Calculations on an O atom (neighbours Ga at 1.90 Å (which has 4 O), Ga at 1.94 Å (3 O), Zn at 2.09 Å (4 O), In at 2.12 Å (6 O); 2.84 Å from the defect) at an O vacancy holding one H (charge -1; as H on metal; the missing O was bonded to 1 In, 1 Ga and 1 Zn; nearest metals In at 1.7 Å, Ga at 1.8 Å, Ga at 2.7 Å, Ga at 3.1 Å and In at 3.7 Å) in In-Ga-Zn oxide (amorphous, 3:2:1 metal atomic ratio) with LAK ΔSCF on r²SCAN geometries (remark: not checked against measurements; a learned potential made the glass; metals trap two of the electrons, and in HSE06 such forms are almost never as stable as charge +1; includes a lasting rearrangement of the glass; without the cell's charged background, about 0.2 eV higher per unit of positive charge) yield an O 1s core-level shift (CLS) from the mean O binding energy in the pristine film of 0.76 eV. Calculations on an O atom (in CH3O3Zn; bonded to C, O and Zn) of the adsorbed product of the step O-ZnMe* + O3 → O-Zn(OOOMe)* (earlier: ZnMe2 binds at O-H and loses Me as CH4) on α-cristobalite SiO2(101) with 4.9 single silanols per nm² (coverage 0.61 per nm²) with r²SCAN ΔSCF on r²SCAN+rVV10 geometries (remark: not checked against measurements; the product may have lower forms; less sure, as electrons probably drifted into a level that the hole pulls down) yield a chemical shift ΔEb of the oxygen 1s binding energy relative to oxygen bonded to oxygen in O3 vapour of -1.97 eV and a final-state term of the O 1s CLS (ref. O bound to O in gas-phase O3) of -1.65 eV. Calculations on an O atom (neighbours Ga at 1.82 Å (which has 4 O), Zn at 2.00 Å (3 O), In at 2.11 Å (5 O), Zn at 2.24 Å (6 O); 2.41 Å from the defect) at an O vacancy holding one H (charge -1; as H on metal; the missing O was bonded to 1 In and 2 Zn; nearest metals Zn at 1.8 Å, In at 1.9 Å, Zn at 1.9 Å, In at 3.1 Å and Ga at 3.5 Å) in In-Ga-Zn oxide (amorphous, 3:1:2 metal atomic ratio) with HSE06 ΔSCF on r²SCAN geometries (remark: not checked against measurements; a learned potential made the glass; it may ionize in a larger cell; metals trap two of the electrons, and in HSE06 such forms are almost never as stable as charge +1; without the cell's charged background, about 0.2 eV higher per unit of positive charge) yield an O 1s core-level shift (CLS) from the mean O binding energy in the pristine film of -0.19 eV. Calculations on an O atom (bonded to 3 Al at 1.76 to 1.81 Å; 3.2 Å from the defect's centre; 0.3 Å into the amorphous Al2O3 from the interface) at interstitial H (charge +1; 1.5 Å into the amorphous SiO2 from the interface) in a stack of non-crystalline Al2O3 layer over a non-crystalline SiO2 underlayer with PBEsol ΔSCF on HSE06 geometries (remark: atoms' shifts narrowly missed their lab check; one small model of the interface; includes a wider rearrangement of the stack; not converged with the cell's size) yield an O 1s chemical shift from the average binding energy in the bulk-like region of the amorphous Al2O3 in the absence of the defect of 1.09 eV and an initial-state component of the O 1s binding-energy shift, referenced to the average peak position inside the pristine a-Al2O3 of 0.82 eV. With HSE06 ΔSCF on r²SCAN geometries, we obtain for an O atom (neighbours Ga at 1.84 Å (which has 4 O), Zn at 1.90 Å (4 O), Zn at 1.92 Å (5 O)) in amorphous gallium zinc oxide with an atomic Ga:Zn ratio of 1:1 (pristine, quenched model 4) (remark: not checked against measurements; a learned potential made the glass) an O 1s core-level shift (CLS) from the mean O binding energy in the pristine film of -0.04 eV. With HSE06 ΔSCF on r²SCAN geometries, we obtain for an O atom (neighbours Ga at 1.83 Å (which has 4 O), Ga at 1.89 Å (3 O), Zn at 1.98 Å (4 O); 2.81 Å from the defect) at interstitial H (charge -1; as H on metal; nearest metals Ga at 1.6 Å, Zn at 2.9 Å, Zn at 3.1 Å, Ga at 3.2 Å and Zn at 3.4 Å) in amorphous Ga-Zn oxide (Ga:Zn = 1:2) (remark: not checked against measurements; a learned potential made the glass; usually not the lowest form at this charge; without the cell's charged background, about 0.2 eV higher per unit of positive charge) an O 1s core-level shift (CLS) from the mean O binding energy in the pristine film of 0.08 eV. With r²SCAN ΔSCF, we obtain for an O atom (neighbours Ga at 1.78 Å (which has 4 O), Ga at 1.86 Å (5 O); 2.41 Å from the defect) at an O vacancy (charge +2; the missing O was bonded to 3 Ga; nearest metals Ga at 1.9 Å, Ga at 2.2 Å, Ga at 2.8 Å, Ga at 3.0 Å and Ga at 3.3 Å) in amorphous indium gallium oxide with an atomic In:Ga ratio of 1:5 (remark: not checked against measurements; a learned potential made the glass; includes a lasting rearrangement of the glass; without the cell's charged background, about 0.2 eV higher per unit of positive charge) an O 1s core-level shift (CLS) from the mean O binding energy in the pristine film of -1.08 eV. With r²SCAN ΔSCF, we obtain for an O atom (neighbours Ga at 1.86 Å (which has 4 O), Ga at 2.09 Å (6 O), In at 2.22 Å (5 O), In at 2.33 Å (5 O); 3.44 Å from the defect) at an O vacancy holding one H (charge -1; as H on metal; the missing O was bonded to 2 In and 2 Ga; nearest metals Ga at 1.8 Å, In at 2.4 Å, Ga at 2.5 Å, In at 3.1 Å and In at 3.3 Å) in In-Ga-Zn oxide (amorphous, 2:3:1 metal atomic ratio) (remark: not checked against measurements; a learned potential made the glass; it may ionize in a larger cell; metals trap two of the electrons, and in HSE06 such forms are almost never as stable as charge +1; without the cell's charged background, about 0.2 eV higher per unit of positive charge) an O 1s core-level shift (CLS) from the mean O binding energy in the pristine film of 0.10 eV. Calculations on an O atom (bonded to N) of intact adsorbed Co(CO)3(NO) on bare Rh(111) surface (θ = 1.01 nm⁻²) with r²SCAN ΔSCF on r²SCAN+rVV10 geometries (remark: not checked against measurements; at best metastable, as a reacted form is lower; a charge-transfer final state, so the main line may lie higher) yield a BE(O 1s) + Φ(adsorbate-free surface) − BE(O 1s, O bonded to N in Co(CO)3(NO) gas) of -2.41 eV and an electronic relaxation part of the work-function-corrected oxygen 1s XPS shift vs. O attached to N in Co(CO)3(NO) vapour (Φ of the adsorbate-free surface added) of -2.76 eV. With r²SCAN ΔSCF, we obtain for an O atom (of a hydroxyl; neighbours Zn at 2.02 Å (which has 4 O), Zn at 2.11 Å (5 O), Ga at 2.23 Å (4 O); H at 0.967 Å; 0.97 Å from the defect) at interstitial H (charge -1; as a hydroxyl; nearest metals Ga at 2.5 Å, Zn at 2.5 Å, Zn at 2.5 Å, Ga at 3.0 Å and Ga at 3.0 Å) in amorphous gallium zinc oxide with an atomic Ga:Zn ratio of 2:1 (remark: a learned potential made the glass; metals trap two of the electrons; includes a lasting rearrangement of the glass; without the cell's charged background, about 0.2 eV higher per unit of positive charge) an O 1s core-level shift (CLS) from the mean O binding energy in the pristine film of 0.41 eV. Calculations on an O atom (neighbours Ga at 1.89 Å (which has 4 O), Zn at 1.97 Å (4 O), Zn at 2.01 Å (4 O), In at 2.25 Å (6 O); 3.89 Å from the defect) at an O vacancy (charge +2; the missing O was bonded to 1 In, 1 Ga and 1 Zn; nearest metals Zn at 2.7 Å, Zn at 2.7 Å, Ga at 2.8 Å, In at 3.1 Å and Ga at 3.6 Å) in In-Ga-Zn oxide (amorphous, 2:1:2 metal atomic ratio) with r²SCAN ΔSCF (remark: not checked against measurements; a learned potential made the glass; includes a lasting rearrangement of the glass; without the cell's charged background, about 0.2 eV higher per unit of positive charge) yield an O 1s core-level shift (CLS) from the mean O binding energy in the pristine film of 0.69 eV. With HSE06 ΔSCF on r²SCAN geometries, we obtain for an O atom (neighbours Ga at 1.97 Å (which has 6 O), In at 2.10 Å (5 O), In at 2.19 Å (6 O), In at 2.29 Å (6 O)) in amorphous indium gallium oxide with an atomic In:Ga ratio of 3:1 (pristine, quenched model 7) (remark: not checked against measurements; a learned potential made the glass) an O 1s core-level shift (CLS) from the mean O binding energy in the pristine film of 0.23 eV.